Computed values

Task: estimate the hybrid DFT (HSE06) result for Li₂Ga₂SeS₃ (C2).
Answer: formation energy -1.12 eV per atom

Task: estimate the DFT-LDA result for the point defect V_Zr⁰ in ZrCoNiZn (F4̄3m) (supercell of 32 atoms).
Answer: density of states within about 0.4 eV of the Fermi level 0.756 states/eV per atom